First-principles data

Q: What does PBEsol+SOC give for intermetallic VOs (Pm-3m, no. 221)?
A: The computed band gap is 0.0 eV.